HSE06@PBE gives a neutral N vacancy (site 4 of 4) in Mg2GeSiN4 (space group Pc) (32-atom cell) a calculated largest spacing between adjacent energy levels near the Fermi level of 1.901 eV, a calculated electronic gap between occupied and empty levels of 1.063 eV, a total spin magnetic moment of the cell of 1 μB and a largest single-site spin moment (m_max) of 0.144 μB.